Calculated properties

r2SCAN run on ordered Hf0.5Ti1.5Al [P-3m1] finished: mean interband ε2 from 800 to 2500 nm = 25
r2SCAN run on intermetallic FeCoIrGa [F-43m] finished: sizes of spin moments (with spin-orbit coupling, Fe) = 3.19 μB, sizes of spin moments (with spin-orbit coupling, Co) = 1.66 μB, sizes of spin moments (with spin-orbit coupling, Ir) = 0.40 μB, net spin moment (with spin-orbit coupling) = 4.99 μB per formula unit
r2SCAN run on intermetallic Y2Ag5Al5 [Pmmm] finished: states at the Fermi level per eV per atom of its element (Y 4d) = 0.62, states at the Fermi level per eV per atom of its element (Ag 4d) = 0.047, states at the Fermi level per eV per atom of its element (Al 3p) = 0.26
r2SCAN run on intermetallic NiZnAl4 [I4_1/amd] finished: reflectance (450 nm) = 63 %, reflectance (550 nm) = 40 %, reflectance (633 nm) = 29 %, reflectance (650 nm) = 29 %
r2SCAN+rVV10 run on P2N7H12Br [P-1] finished: electrons per atom (filled shells, Br 4p) = 5.7, band centre from the valence band top (filled shells, Br 4p) = -0.62 eV
r2SCAN run on lanthanum manganese cobalt carbide (LaMnCoC2) [I-4m2] finished: largest spin moment within a sphere = 1.81 μB
r2SCAN run on intermetallic Pd2Ag3Au4 [C2/m] finished: states at Fermi level with spin-orbit coupling = 0.27 per eV per atom
r2SCAN run on palladium gold fluoride (PdAu2F8) [P2_1/c] finished: electron density of states mass = 9.6 m_e, effective density of conduction states at 300 K = 7.4e+20 per cm³, distance to the next conduction band of its spin = 0.06 eV, hole density of states mass = 17 m_e, effective density of valence states at 300 K = 1.8e+21 per cm³, distance to the next valence band of its spin = 0.09 eV